Computed values

amorphous SiO2 with 4.1×10¹⁴ OH/cm², reaction O-H* + HfI4 → O-HfI3* + HI at a full inhibitor layer of acetic acid (bound by AcOH + OH* → C2H3O2* + H2O; 3.4 per nm²), less one molecule per cell,, surface cell area 1.45 nm² by r²SCAN+rVV10 (remark: an unconfirmed saddle; one patch of a glass that a learned potential made; the slab has a lower form) -> reacting H-I distance at the transition state 1.76 Å, reacting Hf-O distance at the transition state 2.08 Å, reacting O-H distance at the transition state 1.45 Å, reacting Hf-I distance at the transition state 3.19 Å
amorphous HfO2 with 6.7×10¹⁴ OH/cm², reaction O-H* + HfI4 → O-HfI3* + HI at a full inhibitor layer of ethanol (bound by EtOH + OH* → C2H5O* + H2O; 5.9 per nm²), surface cell area 1.19 nm² by r²SCAN+rVV10 (remark: an unconfirmed saddle; one patch of a glass that a learned potential made) -> reacting H-I distance at the transition state 1.71 Å, reacting Hf-O distance at the transition state 2.09 Å, reacting O-H distance at the transition state 1.69 Å, reacting Hf-I distance at the transition state 4.05 Å